{"formula": "ZrTiSi2O8", "sg": "Cm", "case": "Nb substituting for Ti, 1 in 4", "xc": "hybrid DFT (HSE06)", "remark": "doubtful: it includes the strain energy of another functional's geometry", "substitution energy [eV]": 2.24}
{"formula": "trigonal ordered Ga1.5Al0.5NAs", "sg": "P3m1, No. 156", "case": "Se_As (next to 1 Al and 3 Ga), 1-in-8 replacement", "xc": "PET-OMat-S (machine-learned potential)", "substitution energy [eV]": -0.63}